{"compound": "a 6-atom Sn cluster on β-Si3N4(10-10) with 4.5 NH2 and 4.5 NH per nm²", "system": "unreacted with the surface", "method": "HSE06+D3(BJ)//r2SCAN+rVV10", "remark": "the same calculation in r2SCAN+rVV10 missed its lab check; the flat form isn't level", "flat-lying to heaped or upright conversion energy [eV]": -1.31}